Calculated properties

GGA-PBEsol gives GaAl3P3N [#25] an E_form of -0.58 eV/atom.
SevenNet-0+D3(BJ) (machine-learned potential) predicts that Zn2SnSiO6 [#146] has a polycrystalline shear modulus in the Voigt-Reuss-Hill approximation of 40.88 GPa, a Young's modulus (Voigt–Reuss–Hill average) of 113.3 GPa, an elastic stiffness c11 of 318.8 GPa, an elastic stiffness c12 of 162.4 GPa, an elastic stiffness c13 of 89.29 GPa and an elastic stiffness c33 of 221.7 GPa.